First-principles data

| formula | space group | theory | formation energy [eV per atom] |
|---|---|---|---|
| Rh4TiHf5 | P4/mmm | PET-OMat-S (machine-learned potential) | -0.69 |